Calculated properties

CeSe₂Br₂ (C2/m, #12), at 300 kelvin / r2SCAN+rVV10 / lattice thermal conductivity κ_L of an individual 100 nm crystallite along the a axis: 0.64 W m-1 K-1 / single-grain lattice thermal conductivity κ_l (b axis, 100 nm grain): 0.94 W m-1 K-1 / intragrain lattice thermal conductivity along c for a grain size of 100 nm: 0.41 W m-1 K-1
SrRuO3 (Cm) / PBEsol+U (remark: without LO-TO splitting) / top zone-centre optical mode: 707 cm-1
MgB₄ (Pnma, #62) / HSE06+SOC / intrinsic Seebeck coefficient at 600 K with DOS scattering: 543 μV/K / intrinsic Seebeck coefficient at 900 K with DOS scattering: 372 μV/K
SeO₂ (P4₂/mbc, #135), electron carriers / HSE06+SOC / Seebeck coefficient at room temperature and a carrier concentration of 1e+18 cm⁻³: -543 μV/K / Seebeck coefficient at room temperature and a carrier concentration of 1e+19 cm⁻³: -347 μV/K / Seebeck coefficient at room temperature and a carrier concentration of 1e+20 cm⁻³: -168 μV/K / Seebeck coefficient at room temperature and a carrier concentration of 1e+21 cm⁻³: -45 μV/K
La₃In₄Ge (I4/mcm, #140) / r2SCAN / ħω_max: 21 meV
Nd₃CuSnS₇ (P6₃, #173) / r2SCAN (remark: signs depend on the cell's orientation) / piezoelectric constant d14: 1.2 pC/N / piezoelectric constant d15: 4.5 pC/N / piezoelectric constant d31: 30.4 pC/N / piezoelectric constant d33: -84.8 pC/N
TbMoO₄Cl (C2/m, #12) / r2SCAN / average phonon frequency of the Tb atoms: 127 cm-1 / average phonon frequency of the Mo atoms: 305 cm-1 / average phonon frequency of the O atoms: 431 cm-1 / average phonon frequency of the Cl atoms: 165 cm-1
CaNiGa₂ (Cmcm, #63) / r2SCAN / ω_p (E ∥ a): 5.2 eV / plasma frequency along the b axis: 3.9 eV / Drude plasma energy ħω_p in the c direction: 5.8 eV